Calculated properties

Calculations on Mo substituting for Al at the Σ3 (112)[1-10] symmetric tilt grain boundary in L12 Al3Sc (one solute atom per 1.64 nm²) with RPBE (remark: not checked against measurements; the solute relaxes over 1 Å off that site) yield an E_seg,min (from a substitutional site in bulk Al₃Sc, negative if bound) of -0.57 eV.